formula  system  method  remark  (+1/0) charge transition level above the VBM of 4H-SiC [eV]  (0/-1) charge transition level above the VBM of 4H-SiC [eV]
carbon substituting for silicon with added hydrogen close to the interface of SiO2 with the (0001) and (000-1) faces of 4H-SiC  0.8 Å deep in 4H-SiC, interface 1, Si-face (0001) 4H-SiC/SiO2  TASK  one site in one model; the passivant doesn't stay bonded at the defect; the same calculation in HSE06 missed its lab check  0.99  1.33